Calculated properties

At the r2SCAN level, Ge₂SbAlTe₅ (P3m1) (ε_biax = +1% in the (0001) plane) (remark: doubtful: so small a gap may close between the k-points) shows a calculated energy gap of 0.02 eV.